Computed values

compound & symmetry & case & method & remark & result \\
\hline
Lu$_{2}$HfN$_{3}$ & No. 164 & - & r2SCAN & without LO-TO splitting & top zone-centre optical mode 537 cm^-1 \\
Ca$_{3}$Al & No. 187 & - & LDA & - & mean density of states in a window of roughly ±0.2 eV centred on E$_{F}$ 1.169 states/eV per atom; mean magnitude of the group velocity on the Fermi surface 2.537 10⁵ m/s \\
YScCu$_{4}$ & No. 12 & - & PET-OMat-S (machine-learned potential) & without LO-TO splitting & top zone-centre optical mode 250 cm^-1 \\
Ta$_{4}$AlGa$_{3}$B$_{4}$ & No. 8 & - & PBEsol & doubtful: it relaxed to a cell whose proportions differ from the given one's by over 8% & volume 12.4 A^3/atom \\
Nb$_{4}$TiMo & No. 164 & - & r2SCAN & - & mean density of states in a window of roughly ±0.2 eV centred on E$_{F}$ 1.230 states/eV per atom; Drude ħω_p (rms average over x, y and z) 6.143 eV; bare in-plane plasma frequency ω$_{p}$,ab 6.111 eV; ħω_p,c 6.206 eV; product of resistivity and electron mean free path, averaged over directions 6.349 10⁻¹⁶ Ω m²; ρλ figure of merit for basal-plane transport 6.418 10⁻¹⁶ Ω m² \\
Ca3S2Se & P-3m1 & - & r2SCAN & - & m$_{e}$* 0.42 mₑ \\
TiWSi$_{4}$ & No. 22 & - & PET-OMat-S (machine-learned potential) & - & ΔE$_{f}$ -0.45 eV atom⁻¹ \\
In$_{4}$RhCu & No. 97 & - & r2SCAN & - & ΔE$_{f}$ -0.23 eV atom⁻¹ \\
TiSn$_{3}$O$_{8}$ & No. 21 & - & HSE06 & - & computed band-gap energy 4.40 eV \\
BaSr$_{2}$Hf$_{3}$O$_{9}$ & No. 123 & - & PBEsol & - & ΔE$_{f}$ -3.40 eV atom⁻¹ \\
CuAl$_{4}$ & No. 166 & - & r2SCAN & without LO-TO splitting & top zone-centre optical mode 321 cm^-1 \\
Cd2Mg2STe3 & Pmm2 & - & PBEsol & - & frequency of the lowest Γ-point optical mode (negative values denote imaginary frequencies) 31.89 cm^-1 \\
TiRhZn & No. 15 & - & PET-OMat-S (machine-learned potential) & - & volume 14.8 A^3/atom \\
IrRhZnSn & No. 216 & - & HSE06 & without LO-TO splitting & top zone-centre optical mode 193 cm^-1 \\
LiHg$_{2}$AlSe$_{4}$ & No. 82 & (110)-plane biaxial strain: +2% & r2SCAN & without LO-TO splitting & top zone-centre optical mode 354 cm^-1 \\
AgCuHgGeSe$_{4}$ & No. 82 & (100)-plane biaxial strain: -0.5% & HISS & - & computed direct band gap 0.923 eV; strain-induced change in total energy 0.301 meV atom⁻¹; average of the two in-plane principal stresses (tension taken as positive) -0.368 GPa \\